{"formula": "the asymmetric 105° grain boundary (-1 -7 0)/(0 0 1) in C49 ZrSi2", "xc": "r2SCAN + Landauer transport", "remark": "this method missed its lab check on pure metals' clean boundaries; may not be converged", "specific resistance [fΩ m²]": 4.28, "mean electron reflection probability (incident from the (-1 -7 0) grain) [%]": 48.2, "mean electron reflection probability (incident from the (0 0 1) grain) [%]": 64.7, "Landauer conductance per area [×10¹⁵ S/m²]": 0.1318}
{"formula": "isolated neutral Si–Ir diatomic system", "case": "lowest state found, E(AB) − E(A) − E(B)", "xc": "scalar-relativistic r2SCAN", "remark": "not checked against measurements; lacks spin-orbit coupling, which matters here", "interaction energy (1.5 Å apart) [eV]": 6.117, "interaction energy (1.6 Å apart) [eV]": 1.399, "interaction energy (1.8 Å apart) [eV]": -3.582, "interaction energy (2 Å apart) [eV]": -5.158}
{"formula": "bare, unpassivated (001) surface of the C54 polymorph of TiSi2", "case": "surface Si atom (bonded to 2 Si and 3 Ti, and to C of the adsorbate; 0.3 Å above the adsorbate-free surface's top heavy atom) beside reacted GaEt3 (split into C4H10Ga (on Si and Ti) and C2H5 (on Si and Ti)), coverage = 0.64/nm2", "xc": "r2SCAN+rVV10", "remark": "the thin slab distorts; the surface is metastable, as it has a lower form; other products may be lower", "shortest bond length Si-Si [Å]": 2.42, "longest bond length Si-Si [Å]": 2.46, "shortest bond length Si-Ti [Å]": 2.65, "longest bond length Si-Ti [Å]": 2.86, "bond length Si-C (to the adsorbate) [Å]": 1.95}
{"formula": "the gas-phase dissociative ionization e⁻ + WCl5(SMe2) → WCl5 + Me2S⁺ + 2 e⁻", "xc": "r2SCAN-D4//ωB97X-D3(BJ)", "remark": "not checked against measurements", "thermochemical threshold energy at 0 K [eV]": 9.35}
{"formula": "gas-phase reaction S(NEtMe)2 → SH(NEtMe) + MeN=CHMe", "xc": "transition-state theory on r2SCAN-D4//PBE0-D3(BJ)", "remark": "not checked against measurements", "log10 of the high-pressure rate constant in s⁻¹ (200 °C)": -25.7, "log10 of the high-pressure rate constant in s⁻¹ (300 °C)": -18.8, "log10 of the high-pressure rate constant in s⁻¹ (400 °C)": -14.0}
{"formula": "InGaZnO4", "sg": "P2/m", "case": "N-on-O substitution, with an ordered cation distribution, O site with local environment 2 Ga + 2 Zn, mean neighbour distance 1.99 Å, net spin moment 2 μB when the charge is +1 and 1 μB when it is 0, in a metastable geometry when it is 0", "xc": "HSE06", "remark": "one charge is never the lowest (negative U); such energies were too low in their lab check", "vertical emission energy if radiative (electron capture at charge +1) [eV]": 1.37, "vertical photoionization energy (electron release from charge 0) [eV]": 2.96, "vertical emission energy if radiative (hole capture at charge 0) [eV]": 0.06, "vertical photoionization energy (hole release from charge +1) [eV]": 1.65}
{"formula": "dissociation of adsorbed N₂H₄ into adsorbed NH₂NH and H on Rh(111)", "xc": "optB88-vdW//rev-vdW-DF2", "remark": "the same calculation in rev-vdW-DF2 missed its lab check", "activation barrier from the adsorbed reactant [eV]": 0.86, "energy of the transition state relative to the gas-phase reactant [eV]": -0.66}
{"formula": "wurtzite-structure GaN containing 16.7 at.% beryllium and 16.7 at.% tin relative to total cations", "case": "zero pressure, one Ga32Be8Sn8N48 SQS, single-domain state", "xc": "HSE06", "remark": "not checked against measurements", "piezoelectric constant e33 [C/m²]": 0.84, "piezoelectric constant e31 [C/m²]": -0.40, "piezoelectric constant e15 [C/m²]": -0.25, "piezoelectric constant e31,f of a clamped film [C/m²]": -0.63}